Simulation summary

Within r²SCAN, a random alloy of NbTaFeP (Nb fraction 0.5) [Pnma] is found to have an enthalpy of mixing of -0.7 meV atom⁻¹, a symmetric Margules parameter W of -0.008 eV per shared site, a ρ_calc of 9.91 g/cm^3 and a relative excess volume V^E/V_Vegard of 0.0 %.
Within r²SCAN, a random alloy of Cu₂ZnSiSe₃S [Pmn2₁] is found to have an enthalpy of mixing of 6.1 meV atom⁻¹, a symmetric Margules parameter W of 0.065 eV per shared site, a ρ_calc of 5.01 g/cm^3 and a relative excess volume V^E/V_Vegard of -0.1 %.
Within r2SCAN+rVV10, a random alloy of BiSb₃GeTe₇ [P-3m1] is found to have an enthalpy of mixing of 0.7 meV atom⁻¹, a symmetric Margules parameter W of 0.011 eV per shared site, a ρ_calc of 6.62 g/cm^3 and a relative excess volume V^E/V_Vegard of 0.2 %.
A random alloy of ZrTe₀.₇₅Se₂.₂₅ [P2₁/m] was studied in r2SCAN+rVV10, where its enthalpy of mixing equals 16.9 meV atom⁻¹, its symmetric Margules parameter W equals 0.120 eV per shared site, its ρ_calc equals 5.85 g/cm^3 and its relative excess volume V^E/V_Vegard equals 2.0 %.